Calculated properties

PBE predicts that tetragonal calcium iron oxide (Ca3Fe2O6) (I4/mmm) (at the lattice parameters of Sr3Fe2O6) has a magnetization M of 0.7 μ_B/atom.
MACE-MPA-0 (machine-learned potential) predicts that monoclinic yttrium scandium aluminum nitride (YScAlN3) (C2/m) (+2.4% uniaxial strain parallel to [001]) has a strain energy of 3.314 meV/atom and a stress along the uniaxial loading direction (positive for tension) of 3.447 GPa.
PBE predicts that NaScPd6O8 (Pm-3) has a mean atomic volume of 12 Å^3/atom.
revPBE+D3 predicts that GaAlP2 (R3m) (remark: doubtful: it includes the strain energy of another functional's geometry) has a formation energy from the elements of -0.6 eV per atom.
MACE-MPA-0 (machine-learned potential) predicts that FeB-type NiY has a formation energy from the elements of -0.4 eV per atom.
PBE+D3(BJ) gives Hf4SSe7 (Cm) (-1.2% biaxial strain in the (100) plane) (remark: doubtful: the gap is so narrow that the bands may be crossed or inverted) a theoretical E_gap of 0.1 eV.
PBEsol gives orthorhombic Hf3CN2 (Immm) a density of electronic states g(E) within roughly 0.2 eV on either side of the Fermi level of 0.263 states/eV per atom.
PBE gives rhombohedral Zr-Mo-Rh compound Zr2MoRh3 (R-3m) ((0001)-plane biaxial strain: +3%) a density of electronic states g(E) within roughly 0.2 eV on either side of the Fermi level of 1.022 states/eV per atom, a strain energy of 29.36 meV/atom and an average of the two in-plane principal stresses (tension taken as positive) of 8.785 GPa.
PBEsol predicts that a 2D form of molybdenum trioxide (MoO3) (in-plane strain: +0.5%, biaxial) has an ionisation energy of 8.5 eV.
PBEsol predicts that TiCo6Ge6 (P6/mmm) (-4.5% biaxial strain in the (0001) plane) has a density of electronic states g(E) within roughly 0.4 eV on either side of the Fermi level of 0.788 states/eV per atom and an average of the two in-plane principal stresses (tension taken as positive) of -21.08 GPa.
r2SCAN gives tetragonal ordered Ge0.75Si0.25 (P-4m2) a lattice parameter a of 3.967 Å, a cell length c of 5.609 Å, a density of 4.628 g cm⁻³ and a ⟨dNN⟩ of 2.420 Å.
PBE predicts that PdNiSn2 (Pmc21) has a mean atomic volume of 19 Å^3/atom.
PBEsol predicts that hexagonal tin antimonide (Sn3Sb4) (P63/m) has a softest optical mode frequency at q = 0 (negative if unstable) of -27.22 cm-1.
PBE predicts that Pd2GeBi (Cm) has a mean atomic volume of 19 Å^3/atom.
LDA gives MgCdZnO3 (Cm) (remark: doubtful: it includes the strain energy of another functional's geometry) a formation energy from the elements of -1.8 eV per atom.
LDA predicts that triclinic cadmium vanadium bismuth oxide (CdVBiO6) (P-1) has a formation energy from the elements of -1.7 eV per atom.